Computed values

formula; symmetry; method; formation energy [eV/atom]
Zr3BiTe; P4/nmm; r2SCAN+rVV10; -0.6
GaPbBi; I4mm; r2SCAN+rVV10; 0.1